Simulation summary

Within hybrid DFT (HSE06), an O vacancy in amorphous InGaZnO4 of low density (5.24 g/cm³) (mean over 4 sites with 2 In + 2 Zn around the O site) (remark: a learned potential made the glass; not checked against measurements) is found to have a lowest single-step vacancy migration energy, charge state +2 of 0.87 eV.